Computed values

According to r²SCAN+rVV10, the polar Pca2₁ phase of Hf₀.₅Zr₀.₅O₂ with 6.25 cat.% La and compensating vacancies on 1.56% of O sites ((001) film at -1% biaxial strain, one quasi-random Hf15Zr15La2O63 cell) has an ECN(O) of 3.3 and a mean bond length of oxygen atoms of 2.134 Å. At the r²SCAN+rVV10 level, (Y, Nb) co-doped monoclinic ZrO₂ (P21/c) with 12.5% Y and 12.5% Nb on the cation sites (stress-free, one quasi-random Zr24Y4Nb4O64 cell) shows an ECN(O) of 3.3 and a mean bond length of oxygen atoms of 2.137 Å. According to r²SCAN+rVV10, antipolar Pbca-HfO₂ with 6.25% of the host cations replaced by lutetium and 6.25% by niobium (stress-free, one quasi-random Hf28Lu2Nb2O64 cell) has an ECN(O) of 3.4 and a mean bond length of oxygen atoms of 2.129 Å. According to r²SCAN+rVV10, monoclinic (P21/c) ZrO2 with Zn on 3.12% of the cation sites and W on 3.12% of the cation sites (stress-free, one quasi-random Zr30ZnWO64 cell) has an ECN(O) of 3.4 and a mean bond length of oxygen atoms of 2.131 Å. At the r²SCAN+rVV10 level, cation-deficient rocksalt Zn₀.₆₇Mg₀.₃₃O with 2.08% Ge and 2.08% compensating vacancies on the cation sublattice (stress-free, one quasi-random Zn30Mg16GeO48 cell) shows an ECN(O) of 5.8 and a mean bond length of oxygen atoms of 2.107 Å. At the r²SCAN+rVV10 level, wurtzite Zn0.67Mg0.33O with Al on 12.5% of the cation sites and compensating vacancies on 6.25% of the cation sites (stress-free, one quasi-random Zn23Mg16Al6O48 cell) shows an ECN(O) of 3.6 and a mean bond length of oxygen atoms of 1.925 Å. At the r²SCAN+rVV10 level, the polar Pca2₁ phase of Hf₀.₇₅Zr₀.₂₅O₂ with 12.5 cat.% La and compensating vacancies on 3.12% of O sites (stress-free, one quasi-random Hf21Zr7La4O62 cell) shows an ECN(O) of 3.2 and a mean bond length of oxygen atoms of 2.140 Å. At the r²SCAN+rVV10 level, zinc blende ZnO co-doped with 8.33% Li and 8.33% In on the cation sites (stress-free, one quasi-random Zn40Li4In4O48 cell) shows an ECN(O) of 4.0 and a mean bond length of oxygen atoms of 1.975 Å. At the r²SCAN+rVV10 level, the polar Pca2₁ phase of Hf₀.₅Zr₀.₅O₂ with 6.25 cat.% Gd and compensating vacancies on 1.56% of O sites (clamped to the polar phase's (001) plane at 0% biaxial strain, in its own lowest orientation, one quasi-random Hf15Zr15Gd2O63 cell) shows an ECN(O) of 3.4 and a mean bond length of oxygen atoms of 2.141 Å. According to r²SCAN+rVV10, the antipolar Pbca phase of Hf₀.₅Zr₀.₅O₂ with Sb substituted on 18.8% of the cation sites and 4.69% of the O sites vacant for charge compensation (stress-free, one quasi-random Hf13Zr13Sb6O61 cell) (remark: the antipolar phase is strongly distorted) has an ECN(O) of 3.3 and a mean bond length of oxygen atoms of 2.133 Å. At the r²SCAN+rVV10 level, P42/nmc-phase Hf₀.₂₅Zr₀.₇₅O₂ whose cation sites are 6.25% Ba and whose O sites are 3.12% vacant, the vacancies compensating the dopant (stress-free, one quasi-random Zr23Hf7Ba2O62 cell) (remark: the tetragonal cell is distorted, and is tetragonal only on average) shows an ECN(O) of 3.3 and a mean bond length of oxygen atoms of 2.150 Å. According to r²SCAN+rVV10, the P21/c monoclinic phase of Hf₀.₂₅Zr₀.₇₅O₂ with Y dopants at 12.5% of cation sites and charge-neutralizing O vacancies at 3.12% of sites (stress-free, one quasi-random Zr21Hf7Y4O62 cell) has an ECN(O) of 3.4 and a mean bond length of oxygen atoms of 2.144 Å. According to r²SCAN+rVV10, the polar Pca2₁ phase of Hf₀.₅Zr₀.₅O₂ with 6.25 cat.% Sc and compensating vacancies on 1.56% of O sites ((001) film at +2% biaxial strain, one quasi-random Hf15Zr15Sc2O63 cell) has an ECN(O) of 3.4 and a mean bond length of oxygen atoms of 2.147 Å. According to r²SCAN+rVV10, polar orthorhombic (Pca21) ZrO2 with Sc on 3.12% of the cation sites and Ta on 3.12% of the cation sites (stress-free, one quasi-random Zr30ScTaO64 cell) has an ECN(O) of 3.4 and a mean bond length of oxygen atoms of 2.140 Å. At the r²SCAN+rVV10 level, nonpolar orthorhombic Pbcn Hf₀.₅Zr₀.₅O₂ co-doped with 6.25% Sc on the cation sublattice and 3.12% F on the anion sublattice (stress-free, one quasi-random Hf15Zr15Sc2O62F2 cell) shows an ECN(O) of 2.9, a mean bond length of oxygen atoms of 2.084 Å, an ECN(F) of 2.9 and a mean bond length of fluorine atoms of 2.212 Å. At the r²SCAN+rVV10 level, antipolar Pbca-ZrO₂ with 6.25% of the host cations replaced by yttrium and 6.25% by niobium (clamped to the polar phase's (001) plane at 0% biaxial strain, in its own lowest orientation, one quasi-random Zr28Y2Nb2O64 cell) shows an ECN(O) of 3.4 and a mean bond length of oxygen atoms of 2.143 Å. At the r²SCAN+rVV10 level, the P21/c monoclinic phase of Hf₀.₅Zr₀.₅O₂ with Y dopants at 12.5% of cation sites and charge-neutralizing O vacancies at 3.12% of sites (clamped to the polar phase's (111) plane at +2% biaxial strain, in its own lowest orientation, one quasi-random Hf14Zr14Y4O62 cell) shows an ECN(O) of 3.3 and a mean bond length of oxygen atoms of 2.135 Å. According to r²SCAN+rVV10, tetragonal (P42/nmc) HfO₂ co-doped with 6.25 at.% Y and 6.25 at.% Ta (cation basis) (clamped to the polar phase's (001) plane at -2% biaxial strain, in its own lowest orientation, one quasi-random Hf28Y2Ta2O64 cell) (remark: the tetragonal cell is distorted, and is tetragonal only on average) has an ECN(O) of 3.2 and a mean bond length of oxygen atoms of 2.111 Å. At the r²SCAN+rVV10 level, oxygen-deficient antipolar Pbca ZrO₂ with cation fractions of 6.25% La and 3.12% Si compensated by vacancies at 1.56% of the oxygen positions (stress-free, one quasi-random Zr29La2SiO63 cell) shows an ECN(O) of 3.2 and a mean bond length of oxygen atoms of 2.118 Å. At the r²SCAN+rVV10 level, tetragonal Hf₀.₅Zr₀.₅O₂:Si (P42/nmc, Si at 6.25% of cations) (clamped to the polar phase's (001) plane at -2% biaxial strain, in its own lowest orientation, one quasi-random Hf15Zr15Si2O64 cell) (remark: the tetragonal cell is distorted, and is tetragonal only on average) shows an ECN(O) of 3.0 and a mean bond length of oxygen atoms of 2.070 Å. At the r²SCAN+rVV10 level, tetragonal (P42/nmc) HfO₂ co-doped with 6.25 at.% Ca and 6.25 at.% Mo (cation basis) (stress-free, one quasi-random Hf28Ca2Mo2O64 cell) (remark: the tetragonal cell is distorted, and is tetragonal only on average) shows an ECN(O) of 3.1 and a mean bond length of oxygen atoms of 2.103 Å. According to r²SCAN+rVV10, P42/nmc-phase Hf₀.₅Zr₀.₅O₂ whose cation sites are 6.25% Y and whose O sites are 1.56% vacant, the vacancies compensating the dopant (clamped to the polar phase's (001) plane at -2% biaxial strain, in its own lowest orientation, one quasi-random Hf15Zr15Y2O63 cell) has an ECN(O) of 3.5 and a mean bond length of oxygen atoms of 2.150 Å. At the r²SCAN+rVV10 level, P21/c HfO₂ co-doped with 12.5% Y and 6.25% Si on the cation sublattice, charge-compensated by vacancies on 3.12% of O sites (stress-free, one quasi-random Hf26Y4Si2O62 cell) shows an ECN(O) of 3.0 and a mean bond length of oxygen atoms of 2.071 Å. At the r²SCAN+rVV10 level, tetragonal ZrO₂ in P42/nmc with Gd at 12.5% and Ce at 6.25% of the cation sites and O vacancies at 3.12% of the O sites for charge neutrality (stress-free, one quasi-random Zr26Gd4Ce2O62 cell) shows an ECN(O) of 3.5 and a mean bond length of oxygen atoms of 2.182 Å. At the r²SCAN+rVV10 level, tetragonal HfO₂ in P42/nmc with Y at 12.5% and Ce at 6.25% of the cation sites and O vacancies at 3.12% of the O sites for charge neutrality (stress-free, one quasi-random Hf26Y4Ce2O62 cell) (remark: the tetragonal cell is distorted, and is tetragonal only on average) shows an ECN(O) of 3.4 and a mean bond length of oxygen atoms of 2.159 Å. According to r²SCAN+rVV10, polar orthorhombic (Pca21) HfO2 with Gd on 6.25% of the cation sites, Ce on 3.12% of the cation sites and compensating vacancies on 1.56% of the O sites (stress-free, one quasi-random Hf29Gd2CeO63 cell) has an ECN(O) of 3.4 and a mean bond length of oxygen atoms of 2.138 Å. According to r²SCAN+rVV10, Ti-substituted Pca2₁ Hf₀.₅Zr₀.₅O₂, 6.25% of cation sites (clamped to the polar phase's (001) plane at -1% biaxial strain, in its own lowest orientation, one quasi-random Hf15Zr15Ti2O64 cell) has an ECN(O) of 3.4 and a mean bond length of oxygen atoms of 2.119 Å. According to r²SCAN+rVV10, wurtzite Al₀.₆₇Sc₀.₃₃N:C,O (4.17% C and 4.17% O on an anion-site basis) (stress-free, one quasi-random Al32Sc16C2N44O2 cell) has an ECN(O) of 3.6, a mean bond length of oxygen atoms of 1.954 Å, an ECN(C) of 4.1 and a mean bond length of carbon atoms of 2.003 Å. According to r²SCAN+rVV10, the antipolar Pbca phase of Hf₀.₅Zr₀.₅O₂ with Ga substituted on 6.25% of the cation sites and 1.56% of the O sites vacant for charge compensation (clamped to the polar phase's (001) plane at -1% biaxial strain, in its own lowest orientation, one quasi-random Hf15Zr15Ga2O63 cell) has an ECN(O) of 3.4 and a mean bond length of oxygen atoms of 2.121 Å. According to r²SCAN+rVV10, (Sc, V) co-doped monoclinic ZrO₂ (P21/c) with 3.12% Sc and 3.12% V on the cation sites (stress-free, one quasi-random Zr30ScVO64 cell) has an ECN(O) of 3.3 and a mean bond length of oxygen atoms of 2.123 Å. At the r²SCAN+rVV10 level, tetragonal (P42/nmc) ZrO2 with In on 12.5% of the cation sites and Ta on 12.5% of the cation sites (stress-free, one quasi-random Zr24In4Ta4O64 cell) shows an ECN(O) of 3.1 and a mean bond length of oxygen atoms of 2.118 Å. At the r²SCAN+rVV10 level, antipolar orthorhombic (Pbca) ZrO2 with Sc on 12.5% of the cation sites and Ta on 12.5% of the cation sites (stress-free, one quasi-random Zr24Sc4Ta4O64 cell) shows an ECN(O) of 3.4 and a mean bond length of oxygen atoms of 2.129 Å.